Simulation summary

4H-SiC [P6₃mc, hexagonal], F_C, site 2b, first coordination shell 4 × Si, average site–Si distance 1.88 Å | r²SCAN | shortest F–Si bond length, q = +2: 1.87 angstrom | F dopant offset from the lattice site at q = +2: 0.42 angstrom | shortest F–Si bond length, q = +1: 1.76 angstrom | F dopant offset from the lattice site at q = +1: 0.79 angstrom | shortest F–Si bond length, q = 0: 1.68 angstrom | F dopant offset from the lattice site at q = 0: 0.77 angstrom
single silver solute atom on a substitutional site 3.8 Å below the (100) surface of iridium | BEEF-vdW on rescaled rev-vdW-DF2 geometries (remark: the same calculation in rev-vdW-DF2 missed its lab check on pure metals; the real surface reconstructs, unlike this one) | formation energy of substitutional Ag on the Ir site (referenced to the elemental solids): 1.48 eV
gaseous AlMe(OSiMe3), name: methyl(trimethylsiloxo)aluminium | ωB97X-D3(BJ) | zero-point vibrational energy: 4.117 eV
gas-phase ligand exchange Rh(acac)(cod) + SiH2Cl2 → Rh(cod)Cl + SiH2ClOC(CH3)(CHC(CH3)(O)), acac: acetylacetonate, cod: 1,5-cyclooctadiene | ωB97M-V//ωB97X-D3(BJ) (remark: not checked against measurements) | enthalpy of reaction at 298 K: 65.5 kJ/mol | ΔG_rxn (100 °C, 1 bar): 53.9 kJ/mol | ΔG_rxn (200 °C, 1 bar): 50.7 kJ/mol | ΔG_rxn (300 °C, 1 bar): 47.5 kJ/mol | ΔG_rxn (400 °C, 1 bar): 44.2 kJ/mol
SnAuCu [I4/mmm, tetragonal] | r²SCAN + Boltzmann transport (remark: this method missed its lab check) | phonon-limited electron mean free path at 295 K along the a axis, calculated as ρλ divided by the phonon-limited resistivity: 10.2 nm | λ_c at 295 K, electron mean free path from (ρλ)_c/ρ_ph,c: 10.4 nm | current-weighted electron MFP along a at 295 K: 11.0 nm | current-weighted electron mean free path along the c axis at 295 K: 10.8 nm
alpha-BeO, Moᵢ | r²SCAN (remark: the spin is unsure; a lower state may be missing; the guest may have taken a host atom's site) | number of unpaired electrons in the +5 charge state: 1 | number of unpaired electrons in the +4 charge state: 2 | Mo local moment for q = +5 (PAW sphere): 0.85 μB | Mo local moment for q = +4 (PAW sphere): 1.59 μB
adlayer of atomic H on Al/Cu-terminated θ-CuAl2(101), lateral cell area: 1.41 nm² | RPBE//rev-vdW-DF2 (remark: not checked against measurements; the surface itself rearranges) | average formation energy per adsorbate at a coverage of 14.9 nm⁻², relative to gas-phase H₂: 0.04 eV | average formation energy per adsorbate at a coverage of 17.1 nm⁻², relative to gas-phase H₂: 0.08 eV | average formation energy per adsorbate at a coverage of 23.4 nm⁻², relative to gas-phase H₂: 0.15 eV
low-density a-InGaZnO₄ model with ρ = 5.53 g·cm⁻³, Zn atom (with a share of the trapped electrons; neighbours O at 1.84, 2.06 and 2.11 Å; nearest metal In at 2.43 Å; 3.86 Å from the defect) at an O vacancy holding one H (charge -1; as H on metal; the missing O was bonded to 3 In and 1 Ga; nearest metals Ga at 1.9 Å, In at 2.6 Å, In at 2.7 Å, In at 3.1 Å and Ga at 3.2 Å) | r²SCAN (remark: a learned potential made the glass; metals trap two of the electrons, and in HSE06 such forms are almost never as stable as charge +1; includes a lasting rearrangement of the glass) | n_s(defect) − n_s(no defect) within the same atom's sphere: 0.11
clean TiN(100) surface, N atom (bonded to 2 H, and to Ti of the surface) of intact adsorbed NH2, adsorbed at an areal density of 0.86/nm² | RPBE ΔSCF on r²SCAN+rVV10 geometries (remark: its lab check passed, but had no case like this; the hole is probably overscreened in this small cell) | N 1s BE (vs. E_F, one-point calibration to experiment): 397.62 eV | N 1s chemical shift referenced to the substrate's own N 1s line: 0.40 eV
clean m-HfO₂(1̄11), surface O atom (bonded to 3 Hf, and to Mo of the adsorbate; 1.2 Å below the adsorbate-free surface's top heavy atom) beside the adsorbed product of the step MoO2Cl2 → MoO2Cl* + Cl*, adsorbed at an areal density of 0.76/nm² | PBEsol ΔSCF on r²SCAN+rVV10 geometries (remark: its lab check passed, but had no case like this; the product may have lower forms) | O 1s binding energy (referenced to the vacuum level of the adsorbate-free surface, calibrated to one measured line): 535.77 eV | O 1s chemical shift referenced to the substrate's own O 1s line: 0.12 eV
amorphous multicomponent oxide with In, Ga and Zn cations in a mole ratio of 3:2:1, O atom (neighbours In at 2.06 Å (which has 6 O), In at 2.07 Å (4 O), In at 2.21 Å (6 O); 3.05 Å from the defect) at an O vacancy holding one H (charge 0; as H on metal; the missing O was bonded to 2 In, 1 Ga and 1 Zn; nearest metals Ga at 1.9 Å, In at 2.4 Å, Zn at 2.5 Å, In at 2.6 Å and In at 3.6 Å) | LAK on r²SCAN geometries (remark: not checked against measurements; a learned potential made the glass; it may ionize in a larger cell; this form is never the stable one in HSE06) | ¹⁷O isotropic hfcc: -48.2 MHz | ¹⁷O hyperfine coupling A_xx (smallest-magnitude principal value): -33.8 MHz | intermediate-magnitude ¹⁷O A-tensor principal component: -34.4 MHz | largest-magnitude principal value of the ¹⁷O hyperfine tensor: -76.5 MHz
Co(acac) adsorbed on Co/Si-terminated CoSi(100), acac: acetylacetonate | rev-vdW-DF2 | longest C-O bond length in the adsorbate: 1.40 angstrom
bare ruthenium(0001), MoCl5 adsorbed on a full inhibitor layer of trimethoxy(propyl)silane (bound by Si(nPr)(OMe)3 → SiC6H15O3* + ½ H2; 1.9 per nm²), less one molecule per cell,, slab cell with a surface area of 1.57 nm² | transition-state theory on r²SCAN+rVV10 (remark: not checked against measurements; with estimated vibrations) | Arrhenius activation energy of molecular desorption at 400 °C: 6.16 eV | log10 A (s⁻¹), molecular desorption, 400 °C: 18.6 | log10 k_des (k_des in s⁻¹) for desorption of the intact molecule at 250 °C: -40.8 | log10 k_des (k_des in s⁻¹) for desorption of the intact molecule at 400 °C: -27.5 | log10 k_des (k_des in s⁻¹) for desorption of the intact molecule at 550 °C: -19.1
MoCl₄⁻ + H dissociation channel of electron attachment to an isolated MoHCl₄ molecule | CCSD(T)//ωB97X-D3(BJ) (remark: not checked against measurements) | thermochemical onset at 0 K: -1.49 eV
Pt in place of one Ti atom 2.2 Å below the Ti(0001) surface | RPBE on rescaled rev-vdW-DF2 geometries (remark: the same calculation in rev-vdW-DF2 missed its lab check on pure metals; magnetic, but relaxed without spin) | formation energy of substitutional Pt on the Ti site (referenced to the elemental solids): -1.48 eV | E_seg (vs. equivalent site 4.5 Å deep, negative when this site is preferred): 0.25 eV
layered hexagonal (held flat) GaN with Yb on 33.3% of the cation sites, stress-free, one quasi-random Ga32Yb16N48 cell | r²SCAN+rVV10 (remark: not checked against measurements) | relative energy (wurtzite phase = 0): 238.7 meV per formula unit
slab model of the orthorhombic Pca21 ZrO₂ (011) surface (free-standing, 8 cation layers), polar along c, each face carrying 3 NH in place of 3 O per 38 Å² | r²SCAN+rVV10 (remark: not checked against measurements; it may have no barrier to the lower form; only metastable) | mean cation Bader charge Q_B in cation layer 1 from the positively polarised surface: 2.53 e | mean cation Bader charge Q_B in cation layer 2 from the positively polarised surface: 2.61 e | mean cation Bader charge Q_B in cation layer 3 from the positively polarised surface: 2.66 e | mean cation Bader charge Q_B in cation layer 4 from the positively polarised surface: 2.68 e | mean cation Bader charge Q_B in cation layer 5 from the positively polarised surface: 2.68 e | mean cation Bader charge Q_B in cation layer 6 from the positively polarised surface: 2.66 e
single Ru adatom at a type-A step edge (square microfacet) of Ni(111) | transition-state theory on RPBE (remark: the same calculation in r2SCAN+rVV10 missed its lab check on barriers; only a scale, as the barrier is under 3 kT) | hop frequency per pathway on the terrace at 25 °C: 1.6e+11 s⁻¹ | hop frequency per pathway on the terrace at 100 °C: 2.7e+11 s⁻¹ | hop frequency per pathway on the terrace at 250 °C: 4.8e+11 s⁻¹ | hop frequency per pathway on the terrace at 400 °C: 6.7e+11 s⁻¹
C₂H₂ surface species on a Mo₃Si(110) slab with silicon termination | rev-vdW-DF2 (remark: this method missed its lab check on binding energies) | G_ads (harmonic), 10 Pa, 200 °C: -1.05 eV | G_ads (harmonic), 10 Pa, 300 °C: -0.79 eV | G_ads (harmonic), 10 Pa, 400 °C: -0.53 eV
diamond-cubic Ge [Fd-3m], N on Ge's site next to P on Ge's site, in its lowest form at each charge | r²SCAN | Ω_rel at q = 0: -22.3 Å³ | strain derivative of the formation energy in charge state 0 under tensile biaxial strain in the (001) plane: 130 meV/% | strain sensitivity of the defect formation energy under [110] uniaxial tensile stress, signed minimum over orientations (q = 0): -11 meV/% | maximum ∂E_form/∂ε over orientations, uniaxial tension along [110] with lateral relaxation, charge state 0: 139 meV/%
gas-phase dissociation SiF3(StBu)⁺ → SiF2(StBu) + F⁺ | ωB97M-V//ωB97X-D3(BJ) (remark: not checked against measurements) | dissociation energy at 0 K: 14.93 eV
HfF4(100) with one added HfF4 unit, ligand transfer F* + Si(CH3)4 → CH3* + SiF(CH3)3, which hands CH3 to the added Hf atom (originally bonded to 6 F), 1.52 nm² cell | transition-state theory on r²SCAN+rVV10 (remark: this method missed its lab check on barriers) | common logarithm of the elementary-step rate constant in s⁻¹ at 150 °C, referenced to the adsorbed state: -4.9 | common logarithm of the elementary-step rate constant in s⁻¹ at 250 °C, referenced to the adsorbed state: -1.6 | common logarithm of the elementary-step rate constant in s⁻¹ at 350 °C, referenced to the adsorbed state: 0.6
gaseous BMeI2, name: diiodo(methyl)borane | ωB97M-V//ωB97X-D3(BJ) | contribution of iodine 5p atomic orbitals to the molecular orbital that loses an electron on vertical ionization: 99 % | RMS radius of the vertically ionized orbital: 2.4 angstrom
amorphous SiO2 with 4.1 OH per nm², surface O atom (bonded to Si, and to Al of the adsorbate; 0.6 Å below the adsorbate-free surface's top heavy atom; one of 2 alike) beside the adsorbed product of the step O-H* + O-AlMeCl* → (O)2AlCl* + CH4 (earlier: AlMe2Cl monomer binds at O-H and loses Me as CH4), coverage 0.69 per nm² | PBEsol ΔSCF on r²SCAN+rVV10 geometries (remark: its lab check passed, but had no case like this; one small patch, and a learned potential made the glass; the surface is metastable, as it has a lower form; the product may have lower forms) | O 1s binding energy (referenced to the vacuum level of the adsorbate-free surface, calibrated to one measured line): 537.13 eV | O 1s chemical shift referenced to the substrate's own O 1s line: -1.03 eV
zero-bias MIM junction of FE HfO₂(001) (Pca2_1) with Pt(111) on both sides, 8 cation planes thick, fcc Pt strained to fit the film, abrupt single-domain model, polarization counted from cubic fluorite, at the interface that the polarization points away from | r²SCAN+rVV10 (remark: not checked against measurements; the electrode is strained by up to 6.2%; an electrode reconstructed) | interfacial O–Pt contact density (O in the film, Pt in the electrode): 7.6 per nm² | shortest contact distance between film O and electrode Pt atoms: 1.99 angstrom | interatomic distance averaged over O(film)···Pt(electrode) contacts: 2.00 angstrom | interfacial Hf–Pt contact density (Hf in the film, Pt in the electrode): 22.9 per nm² | shortest contact distance between film Hf and electrode Pt atoms: 3.35 angstrom | interatomic distance averaged over Hf(film)···Pt(electrode) contacts: 3.53 angstrom
isolated system of one neutral strontium atom and one neutral zirconium atom, lowest state found, E_int/V_nn, with V_nn the nuclear repulsion energy | scalar-relativistic r²SCAN (remark: not checked against measurements; r2SCAN's free Zr atom has a configuration that isn't the lowest in CCSD(T)) | screening function at an interatomic distance of 1.8 Å: 0.000655 | screening function at an interatomic distance of 2 Å: 0.000315 | screening function at an interatomic distance of 2.2 Å: 0.000118 | screening function at an interatomic distance of 2.4 Å: 8.88e-06 | screening function at an interatomic distance of 2.6 Å: -5.63e-05
Si-C bond breaking in the Si(CH₂SiH₃)₂(OH)-CH₂SiH₃ model cluster for SiC or SiCO (etchant: HF, solvent: water), reactants plus 3 explicit H2O, etchant conc. 1 M, dissociative mechanism | ωB97M-V/C-PCM//B3LYP-D4 (remark: this method missed its lab check; no saddle was found, so a constrained structure stands in for it; in ωB97M-V/SMD it lies below a neighboring minimum, so is no barrier from that side) | relative free energy of TS2 at 25 °C (Si-C cleavage and H transfer, separated reactants taken as zero): 140.8 kJ/mol
gaseous AlH2(hmds), name: (bis(trimethylsilyl)amido)dihydridoaluminium | PBE0-D3(BJ)//ωB97X-D3(BJ) (remark: not checked against measurements) | adiabatic ionisation potential (AIP): 7.93 eV | adiabatic electron affinity (AEA): 0.40 eV | anion vertical detachment energy: 1.34 eV
Si(100)-(2×1), with one F on each dimer atom, one impact of a neutral 15 eV Ar atom, incident along the normal, aimed at a point 0.1 Å from the highest Si atom, on a line that passes 0.59 Å from F 1.5 Å above the top and 0.10 Å from Si at the top, slab at 0 K, at the moment of the greatest force on the projectile | PBEsol on r²SCAN geometries (remark: not checked against measurements; one trajectory, not a mean) | potential energy referenced to the undisturbed surface and a distant projectile: 4.92 eV
vacancy-compensated antipolar Pbca-Hf₀.₅Zr₀.₅O₂ (3.12 cation% Gd, 3.12 cation% Ga, 1.56% of O sites vacant), cell and ions relaxed to zero stress, single Hf₁₅Zr₁₅GdGaO₆₃ SQS cell | r²SCAN+rVV10 | average Bader charge per Gd atom: 2.21 e | average Bader charge per Hf atom: 2.73 e | average Bader charge per Zr atom: 2.68 e | average Bader charge per Ga atom: 2.00 e | average Bader charge per O atom: -1.35 e
β-Si₃N₄(0001) slab carrying 6.0 OH and 6.0 NH surface groups per nm², reaction C4H12NSi* + H2O → C4H13NOSi + H* at a full inhibitor layer of bis(dimethylamino)dimethylsilane (bound by SiMe2(NMe2)2 + H* → SiC4H12N* + C2H7N; 2.0 per nm²), slab cell with a surface area of 1.50 nm² | r²SCAN+rVV10 (remark: this method missed its lab check on layers' densities and losses; the slab has a lower form) | transition-state energy relative to the adsorbed state: 1.45 eV | ΔE‡ relative to the separated reactants: 1.01 eV | reaction energy from the separated reactants to the adsorbed products: -0.36 eV | ΔE_r for non-interacting reactants going to non-interacting products: 0.63 eV | desorption energy E_des of the gas-phase product: 0.99 eV
gas-phase dissociative ionization e⁻ + Rh(allyl)2 → Rh(allyl)⁺ + allyl + 2 e⁻ | CCSD(T)//ωB97X-D3(BJ) (remark: not checked against measurements) | thermochemical onset at 0 K: 9.68 eV